Relaxed structures from a DFT study of Co(CO)3(NO) adsorbed on Si-terminated CoSi2(111) precovered with 3.6 CO per nm²

They can include metastable forms and reference structures, such as a clean host or a free molecule. Learned potentials proposed many of the starting structures, and made any amorphous part.

A slab (C7Co37NO8Si72), relaxed in rev-vdW-DF2 with the first 54 atoms held:
125
Lattice="11.3475 0 0 -5.6737 9.8272 0 0 0 30" pbc="T T F"
Si 0 2.184 6
Si 3.783 2.184 6
Si 7.565 2.184 6
Si -1.891 5.46 6
Si 1.891 5.46 6
Si 5.674 5.46 6
Si -3.782 8.735 6
Si 0 8.735 6
Si 3.783 8.735 6
Co 1.891 1.092 6.772
Co 5.674 1.092 6.772
Co 9.456 1.092 6.772
Co 0 4.368 6.772
Co 3.783 4.368 6.772
Co 7.565 4.368 6.772
Co -1.891 7.643 6.772
Co 1.891 7.643 6.772
Co 5.674 7.643 6.772
Si 0 0 7.544
Si 3.783 0 7.544
Si 7.565 0 7.544
Si -1.891 3.276 7.544
Si 1.891 3.276 7.544
Si 5.674 3.276 7.544
Si -3.783 6.552 7.544
Si 0 6.552 7.544
Si 3.783 6.552 7.544
Si 1.891 1.092 9.088
Si 5.674 1.092 9.088
Si 9.456 1.092 9.088
Si 0 4.368 9.088
Si 3.783 4.368 9.088
Si 7.565 4.368 9.088
Si -1.891 7.643 9.088
Si 1.891 7.643 9.088
Si 5.674 7.643 9.088
Co 0 0 9.861
Co 3.783 0 9.861
Co 7.565 0 9.861
Co -1.891 3.276 9.861
Co 1.891 3.276 9.861
Co 5.674 3.276 9.861
Co -3.783 6.552 9.861
Co 0 6.552 9.861
Co 3.783 6.552 9.861
Si 0 2.184 10.633
Si 3.783 2.184 10.633
Si 7.565 2.184 10.633
Si -1.891 5.46 10.633
Si 1.891 5.46 10.633
Si 5.674 5.46 10.633
Si -3.782 8.735 10.633
Si 0 8.735 10.633
Si 3.783 8.735 10.633
Si 7.56 0.027 12.165
Si -1.883 3.268 12.161
Si 1.869 3.287 12.18
Si 5.664 3.264 12.176
Si -0.02 6.549 12.17
Si -3.795 6.58 12.165
Si 3.793 6.566 12.176
Si -1.885 9.826 12.169
Si 5.643 9.822 12.164
Co -1.924 5.458 12.939
Co 5.691 5.457 12.949
Co 0.013 8.734 12.944
Co -3.794 8.767 12.944
Co -0.007 2.159 12.995
Co 3.755 2.175 12.957
Co 7.58 2.204 12.992
Co 1.886 5.485 12.955
Co 3.75 8.752 12.995
Si 1.884 1.098 13.742
Si 5.665 1.101 13.693
Si -0.01 4.378 13.662
Si 3.778 4.377 13.661
Si 7.553 4.38 13.725
Si 1.879 7.649 13.739
Si 5.662 7.647 13.692
Si -1.902 7.654 13.675
Si 9.444 1.095 13.752
Si 3.729 2.176 15.246
Si -1.954 5.481 15.206
Si 5.698 5.463 15.239
Si 0.001 8.715 15.212
Si -3.79 8.773 15.213
Si 0.008 2.159 15.28
Si 7.571 2.236 15.268
Si 1.889 5.526 15.255
Si 3.724 8.74 15.28
Co -0.022 4.395 15.94
Co 3.785 4.379 15.931
Co 5.656 1.116 16.006
Co -1.915 7.663 15.999
Co 5.644 7.652 15.999
Co 1.873 1.092 16.349
Co 1.871 7.67 16.343
Co 9.437 1.113 16.367
Co 7.552 4.374 16.365
Si 7.453 0.074 16.627
Si 5.563 3.261 16.638
Si -1.796 3.356 16.624
Si -0.11 6.512 16.635
Si -3.798 6.659 16.637
Si 5.652 9.724 16.645
Si -1.809 9.786 16.643
Si 1.87 3.379 16.668
Si 3.827 6.462 16.747
C 1.923 0.902 18.088
C 9.445 1.111 18.119
C 7.688 4.228 18.096
C 1.799 7.792 18.08
N 2.091 3.81 18.431
Co 3.82 4.685 18.709
C 5.197 5.801 19.017
O 1.942 0.781 19.244
O 1.744 7.903 19.238
O 9.449 1.102 19.28
O 1.313 3.56 19.349
O 7.775 4.11 19.252
C 4.551 3.163 19.358
O 5.973 6.515 19.481
O 4.967 2.272 19.952
C 3.074 5.43 20.158
O 2.657 5.807 21.154

A slab (C4Co36O4Si72), relaxed in rev-vdW-DF2 with the first 54 atoms held:
116
Lattice="11.3475 0 0 -5.6737 9.8272 0 0 0 30" pbc="T T F"
Si 0 2.184 6
Si 3.783 2.184 6
Si 7.565 2.184 6
Si -1.891 5.46 6
Si 1.891 5.46 6
Si 5.674 5.46 6
Si -3.782 8.735 6
Si 0 8.735 6
Si 3.783 8.735 6
Co 1.891 1.092 6.772
Co 5.674 1.092 6.772
Co 9.456 1.092 6.772
Co 0 4.368 6.772
Co 3.783 4.368 6.772
Co 7.565 4.368 6.772
Co -1.891 7.643 6.772
Co 1.891 7.643 6.772
Co 5.674 7.643 6.772
Si 0 0 7.544
Si 3.783 0 7.544
Si 7.565 0 7.544
Si -1.891 3.276 7.544
Si 1.891 3.276 7.544
Si 5.674 3.276 7.544
Si -3.783 6.552 7.544
Si 0 6.552 7.544
Si 3.783 6.552 7.544
Si 1.891 1.092 9.088
Si 5.674 1.092 9.088
Si 9.456 1.092 9.088
Si 0 4.368 9.088
Si 3.783 4.368 9.088
Si 7.565 4.368 9.088
Si -1.891 7.643 9.088
Si 1.891 7.643 9.088
Si 5.674 7.643 9.088
Co 0 0 9.861
Co 3.783 0 9.861
Co 7.565 0 9.861
Co -1.891 3.276 9.861
Co 1.891 3.276 9.861
Co 5.674 3.276 9.861
Co -3.783 6.552 9.861
Co 0 6.552 9.861
Co 3.783 6.552 9.861
Si 0 2.184 10.633
Si 3.783 2.184 10.633
Si 7.565 2.184 10.633
Si -1.891 5.46 10.633
Si 1.891 5.46 10.633
Si 5.674 5.46 10.633
Si -3.782 8.735 10.633
Si 0 8.735 10.633
Si 3.783 8.735 10.633
Si 7.556 0.029 12.162
Si -1.887 3.27 12.161
Si 1.863 3.292 12.177
Si 5.661 3.263 12.177
Si -0.026 6.548 12.167
Si -3.796 6.576 12.167
Si 3.788 6.566 12.177
Si -1.888 9.826 12.167
Si 5.641 9.825 12.162
Co 3.751 2.179 12.949
Co -1.922 5.455 12.947
Co 1.879 5.488 12.948
Co 5.682 5.455 12.947
Co 0.008 8.732 12.946
Co -3.796 8.763 12.946
Co -0.013 2.166 12.997
Co 7.574 2.202 12.998
Co 3.749 8.755 12.998
Si 1.877 1.097 13.722
Si 5.658 1.098 13.691
Si -0.015 4.378 13.691
Si 3.769 4.375 13.685
Si 7.553 4.378 13.721
Si 5.663 7.649 13.69
Si -1.905 7.652 13.681
Si 1.873 7.652 13.723
Si 9.442 1.1 13.751
Si 3.712 2.172 15.23
Si 5.696 5.446 15.229
Si -1.959 5.478 15.219
Si 1.869 5.525 15.229
Si -0.005 8.708 15.218
Si -3.781 8.786 15.218
Si 0.001 2.168 15.28
Si 7.554 2.233 15.28
Si 3.721 8.741 15.279
Co 5.643 1.104 16.003
Co -0.022 4.387 16.002
Co 3.759 4.381 15.997
Co -1.916 7.658 16.008
Co 5.652 7.653 16.002
Co 1.863 1.11 16.358
Co 9.43 1.106 16.379
Co 7.538 4.378 16.36
Co 1.871 7.655 16.356
Si 7.442 0.056 16.636
Si 5.55 3.239 16.642
Si -1.827 3.354 16.638
Si 1.876 3.401 16.642
Si 3.852 6.501 16.645
Si 5.66 9.732 16.637
Si -0.113 6.517 16.652
Si -3.802 6.665 16.652
Si -1.832 9.788 16.653
C 9.427 1.109 18.127
C 1.888 1.161 18.102
C 7.479 4.378 18.104
C 1.9 7.607 18.1
O 9.424 1.111 19.289
O 1.893 1.187 19.264
O 7.451 4.375 19.265
O 1.916 7.587 19.262
